{"formula": "KLaTe2(10-14)/InP(110)", "xc": "r2SCAN+rVV10 with HSE06 band edges", "ΔE_v (KLaTe2 relative to InP) [eV]": -0.14, "ΔE_c (KLaTe2 relative to InP) [eV]": 0.44}